DFT results

Pt2Ag3 [R-3m], (10-11) surface, 7.2 Å film | HSE06 | calculated band gap: 0.00 eV
orthorhombic In8P5As2Sb [Amm2], neutral hydrogen interstitial (H_i), 32-atom host supercell | PBEsol | calculated gap between filled and empty levels: 0.000 eV
hexagonal Zr3C2S [P6_3/mmc], carbon-site silicon (Si_C), 1 out of 16 | PBEsol | substitution energy: 2.31 eV
monoclinic CaZnAs(001) surface [C2/m], film thickness 12.7 Å | HSE06 | calculated band gap: 0.99 eV
monoclinic CrTiHfN3 [Cm], titanium-site manganese (Mn_Ti) (site 1 of 2), 1 out of 6 | HSE06 | density of states within about 0.4 eV of the Fermi level: 0.174 states/eV per atom | spin polarisation near the Fermi level: -48.86 % | net spin moment of the cell: 17.19 μB | largest spin moment on one atom: 3.886 μB
Ti3VCN3 [R3m], (11-20) surface, 4.4 Å film | PET-OMAD-S (machine-learned potential) | surface energy: 3.18 J/m²
tetragonal Fe4Pt [I4/m], platinum-site gallium (Ga_Pt), 1 out of 5 | HSE06 | density of states within about 0.4 eV of the Fermi level: 0.312 states/eV per atom | spin polarisation near the Fermi level: -31.48 % | net spin moment of the cell: 61.15 μB | largest spin moment on one atom: 3.169 μB
monoclinic ScPb2BiO6(010) surface [P2_1/c], film thickness 5.8 Å | HSE06 | calculated band gap: 2.87 eV